Calculated properties

When an amorphous ternary oxide containing gallium and zinc in a mole ratio of 1 to 2 (pristine, quenched model 7) is calculated with r²SCAN ΔSCF (remark: such values missed their lab check; a learned potential made the glass), the shift of the average ΔBE (O 1s − Ga 2p) from its value in crystalline β-Ga2O3 is -0.21 eV and the shift in mean XPS binding energy difference (O 1s − Zn 2p), referenced to crystalline ZnO is -0.31 eV.
When amorphous In-Ga oxide (In:Ga = 1:1) (defect-free) is calculated with r²SCAN ΔSCF (remark: such values missed their lab check; a learned potential made the glass), the change in the average O 1s minus Ga 2p core-level binding-energy separation with respect to crystalline β-Ga2O3, mean over 8 quenched samples is -0.31 eV, the ΔΔE_B(O 1s − Ga 2p), site mean, relative to crystalline β-Ga2O3, minimum of 8 quenched samples is -0.45 eV, the ΔΔE_B(O 1s − Ga 2p), atom-averaged, relative to crystalline β-Ga2O3, highest of 8 quenched samples is -0.18 eV, the 1σ scatter of the shift in mean BE(O 1s) − mean BE(Ga 2p) over 8 quenched structures is 0.09 eV, the Δ(mean ΔBE O 1s − In 3d) vs crystalline In2O3, mean of 8 quenched samples is 0.09 eV and the lowest shift among 8 quenched samples in the mean O 1s minus In 3d binding-energy difference, referenced to crystalline In2O3 is 0.01 eV.
We ran LAK ΔSCF on r²SCAN geometries on an amorphous ternary oxide containing gallium and zinc in a mole ratio of 2 to 1 (pristine, quenched model 4) (remark: such values missed their lab check; a learned potential made the glass) and found that its shift of the average ΔBE (O 1s − Ga 2p) from its value in crystalline β-Ga2O3 is -0.03 eV and its shift in mean XPS binding energy difference (O 1s − Zn 2p), referenced to crystalline ZnO is -0.10 eV.
We ran LAK ΔSCF on r²SCAN geometries on amorphous 4:1:1 indium-gallium-zinc oxide (defectless) (remark: such values missed their lab check; a learned potential made the glass) and found that its change in the average O 1s minus Ga 2p core-level binding-energy separation with respect to crystalline β-Ga2O3, mean over 7 quenched samples is -0.43 eV, its ΔΔE_B(O 1s − Ga 2p), site mean, relative to crystalline β-Ga2O3, minimum of 7 quenched samples is -0.53 eV, its ΔΔE_B(O 1s − Ga 2p), atom-averaged, relative to crystalline β-Ga2O3, highest of 7 quenched samples is -0.27 eV, its 1σ scatter of the shift in mean BE(O 1s) − mean BE(Ga 2p) over 7 quenched structures is 0.09 eV, its Δ(mean ΔBE O 1s − In 3d) vs crystalline In2O3, mean of 7 quenched samples is 0.00 eV and its lowest shift among 7 quenched samples in the mean O 1s minus In 3d binding-energy difference, referenced to crystalline In2O3 is -0.07 eV.